Calculated properties

r2SCAN meta-GGA gives hexagonal cesium magnesium chloride (space group P6₃/mmc, #194) an ion-clamped dielectric constant (r²SCAN) of 2.68.